Calculated properties

r²SCAN+rVV10 predicts that TiO2 in the rutile structure with La on 1 of the Ti sites and Li on 1 of the interstitial sites in 16 formula units (relaxed to zero stress, lowest-energy configuration sampled, SG P1) (remark: not checked against measurements; the rutile cell is partly reconstructed; the rutile cell can't hold a distortion that may lower it) has a mean titanium–ligand distance of 1.947 angstrom, a shortest nearest-neighbour bond length at Ti sites of 1.800 angstrom, an effective coordination number of Ti of 5.5, a maximum atomic displacement of Ti relative to its ideal position of 0.28 angstrom, a mean lanthanum–ligand distance of 2.318 angstrom and a shortest nearest-neighbour bond length at La sites of 2.238 angstrom.

r²SCAN+rVV10 gives rutile TiO2 with 1 B for Ti and 1 interstitial H in 16 formula units (lowest arrangement found, stress-free, space group P1) (remark: not checked against measurements; the rutile cell can't hold a distortion that may lower it) a mean titanium–ligand distance of 1.948 angstrom, a shortest nearest-neighbour bond length at Ti sites of 1.762 angstrom, an effective coordination number of Ti of 5.8, a maximum atomic displacement of Ti relative to its ideal position of 0.21 angstrom, a mean boron–ligand distance of 1.390 angstrom and a shortest nearest-neighbour bond length at B sites of 1.378 angstrom.

r²SCAN+rVV10 gives an anatase TiO2 supercell of 16 formula units with 1 Ti replaced by Pb and 2 H added interstitially (relaxed to zero stress, lowest-energy configuration sampled, SG C2) (remark: not checked against measurements) a mean titanium–ligand distance of 1.940 angstrom, a shortest nearest-neighbour bond length at Ti sites of 1.797 angstrom, an effective coordination number of Ti of 5.7, a maximum atomic displacement of Ti relative to its ideal position of 0.23 angstrom, a mean lead–ligand distance of 2.417 angstrom and a shortest nearest-neighbour bond length at Pb sites of 2.399 angstrom.